First-principles data

Formula  System  Functional  Remark  Result
a-In–Ga–Zn–O with cation ratio In:Ga:Zn = 1:3:6  O atom (bonded to 1 In and 2 Zn; 2.76 Å from the defect) at an O vacancy holding one H (charge -1; as H on metal; the missing O was bonded to 1 In, 2 Ga and 1 Zn; nearest metals Ga at 1.7 Å, Ga at 1.7 Å, Zn at 1.9 Å, In at 2.6 Å and Ga at 3.2 Å)  HSE06 on r2SCAN geometries  such values missed their lab check; a learned potential made the glass; metals trap two of the electrons, and in HSE06 such forms are almost never as stable as charge +1  quadrupole coupling C_Q of ¹⁷O 5.69 MHz
non-crystalline InGaZnO<sub>4</sub>  O atom (bonded to 2 Ga and 1 Zn; 3.03 Å from the defect) at an O vacancy holding one H (charge -1; as H on metal; the missing O was bonded to 1 Ga and 2 Zn; nearest metals Ga at 1.8 Å, Zn at 2.1 Å, In at 2.5 Å, Zn at 3.0 Å and Zn at 3.4 Å)  HSE06 on r2SCAN geometries  such values missed their lab check; a learned potential made the glass; metals trap two of the electrons, and in HSE06 such forms are almost never as stable as charge +1; includes a lasting rearrangement of the glass  quadrupole coupling C_Q of ¹⁷O 5.57 MHz
a-In–Ga–Zn–O with cation ratio In:Ga:Zn = 2:1:1  O atom (bonded to 2 In and 2 Zn; 3.29 Å from the defect) at interstitial H (charge +1; as a hydroxyl; nearest metals Zn at 2.6 Å, In at 2.6 Å, In at 2.6 Å, Zn at 3.0 Å and Ga at 3.0 Å)  LAK on r2SCAN geometries  such values missed their lab check; a learned potential made the glass  quadrupole coupling C_Q of ¹⁷O 1.62 MHz
a-In–Ga–Zn–O with cation ratio In:Ga:Zn = 3:1:2  O atom (bonded to 4 In at 2.18 to 2.32 Å), melt-quench model no. 2, without defects  HSE06 on r2SCAN geometries  such values missed their lab check; a learned potential made the glass  quadrupole coupling C_Q of ¹⁷O -2.50 MHz
amorphous GaZnO_x (Ga/Zn = 1/2)  O atom (bonded to 2 Ga and 1 Zn; 2.88 Å from the defect) at interstitial H (charge -1; as a hydroxyl; nearest metals Zn at 2.4 Å, Ga at 2.5 Å, Zn at 2.5 Å, Zn at 2.5 Å and Ga at 3.0 Å)  HSE06 on r2SCAN geometries  such values missed their lab check; a learned potential made the glass; metals trap two of the electrons, and in HSE06 such forms are almost never as stable as charge +1  quadrupole coupling C_Q of ¹⁷O 5.32 MHz
a-In–Ga–Zn–O with cation ratio In:Ga:Zn = 2:3:1  O atom (bonded to 2 In and 1 Ga; 2.90 Å from the defect) at an O vacancy (charge +2; the missing O was bonded to 1 In, 1 Ga and 1 Zn; nearest metals In at 2.8 Å, Zn at 2.9 Å, Ga at 3.1 Å, In at 3.3 Å and Ga at 3.5 Å)  LAK on r2SCAN geometries  such values missed their lab check; a learned potential made the glass; includes a lasting rearrangement of the glass  quadrupole coupling C_Q of ¹⁷O 4.64 MHz
amorphous InZnO_x (In/Zn = 2/1)  O atom (bonded to 2 In and 2 Zn at 1.94 to 2.27 Å), melt-quench model no. 1, without defects  DFT-r2SCAN  such values missed their lab check; a learned potential made the glass  quadrupole coupling C_Q of ¹⁷O -0.83 MHz; field-gradient asymmetry η 0.81
a-In–Ga–Zn–O with cation ratio In:Ga:Zn = 1:1:4  O atom (bonded to 1 In and 3 Zn; to 3 Zn without the defect; 3.99 Å from the defect) at an O vacancy (charge +2; the missing O was bonded to 1 In, 1 Ga and 2 Zn; nearest metals Ga at 2.0 Å, Zn at 2.1 Å, Zn at 2.6 Å, In at 2.7 Å and Zn at 3.2 Å)  HSE06 on r2SCAN geometries  such values missed their lab check; a learned potential made the glass; includes a lasting rearrangement of the glass; the sign means little, as η is near 1  quadrupole coupling C_Q of ¹⁷O 2.09 MHz
a-In–Ga–Zn–O with cation ratio In:Ga:Zn = 1:3:2  O atom (neighbours Ga at 1.91 Å (which has 4 O), In at 2.14 Å (5 O), In at 2.14 Å (5 O), Zn at 2.43 Å (4 O); 2.69 Å from the defect) at an O vacancy holding one H (charge -1; as H on metal; the missing O was bonded to 1 In and 2 Ga; nearest metals Ga at 1.5 Å, Ga at 1.7 Å, In at 2.7 Å, Zn at 3.1 Å and In at 3.5 Å)  DFT-r2SCAN  such values missed their lab check; a learned potential made the glass; metals trap two of the electrons, and in HSE06 such forms are almost never as stable as charge +1  quadrupole coupling C_Q of ¹⁷O 2.23 MHz; field-gradient asymmetry η 0.17
a-In–Ga–Zn–O with cation ratio In:Ga:Zn = 2:2:1  O atom (bonded to 1 In, 1 Ga and 2 Zn at 1.88 to 2.24 Å), melt-quench model no. 5, without defects  r2SCAN with semicore states  such values missed their lab check; a learned potential made the glass  quadrupole coupling C_Q of ¹⁷O 4.12 MHz
a-In–Ga–Zn–O with cation ratio In:Ga:Zn = 4:2:3  O atom (bonded to 3 In at 2.07 to 2.16 Å), melt-quench model no. 6, without defects  HSE06 on r2SCAN geometries  such values missed their lab check; a learned potential made the glass  quadrupole coupling C_Q of ¹⁷O 5.30 MHz
a-In–Ga–Zn–O with cation ratio In:Ga:Zn = 5:1:3  O atom (bonded to 1 In and 2 Ga at 1.86 to 2.09 Å), melt-quench model no. 4, without defects  r2SCAN with semicore states  such values missed their lab check; a learned potential made the glass  quadrupole coupling C_Q of ¹⁷O 6.50 MHz